Simulation summary

Crystal	Space group	Method	Result
Cs4Tl3AgBr8	R-3m	r2SCAN+rVV10	centroid of the occupied Ag 4d PDOS (E_VBM = 0) -1.63 eV; number of 4p electrons per bromine atom in filled states 5.6; centroid of the occupied Br 4p PDOS (E_VBM = 0) -1.41 eV
Sr2Zn3Ge	Pmm2	r2SCAN meta-GGA	visible light transmittance of a 10 nm film 43 %; spectral width of the hyperbolic regime 0.00 eV; ⟨ε2^inter⟩ (800–2500 nm) 23
Ca2Pt3Ga4Ge	P-4m2, #115	r2SCAN meta-GGA	PDOS(EF) of calcium 3d orbitals per eV per atom of Ca 0.36; PDOS(EF) of platinum 5d orbitals per eV per atom of Pt 0.28; PDOS(EF) of gallium 4s orbitals per eV per atom of Ga 0.062; PDOS(EF) of gallium 4p orbitals per eV per atom of Ga 0.44; PDOS(EF) of germanium 4s orbitals per eV per atom of Ge 0.079; PDOS(EF) of germanium 4p orbitals per eV per atom of Ge 0.26
HfFeSi2	Immm, #71	r2SCAN meta-GGA	magnetization M 0.0 μ_B/atom